Computed values

Formula & Space group & Method & Density [g/cm³] & Cohesive energy [eV/atom] & States at Fermi level [per eV per atom] & experiment \\
\hline
FeTe & P63/mmc & r2SCAN+rVV10 & 7.44 & 3.67 & 0.681 & FeTe (P4/nmm): density = 6.8 g/cm³, cohesive energy = 650 kJ/mol (heats of formation) \\